zinc-blende cadmium telluride, cadmium divacancy, charge -2, atom: Te with 3 Cd at 2.77 to 2.80 Å, 2.6 Å from the defect
functional: r²SCAN ΔSCF
remark: such values missed their lab check, which had only other elements
Te 3d core-level binding energy shift from the defect-free crystal: -1.04 eV
Te 3d BE shift due to initial-state effects, relative to the perfect lattice: -1.05 eV
core-hole screening component of the tellurium 3d XPS chemical shift vs. the defect-free crystal: 0.01 eV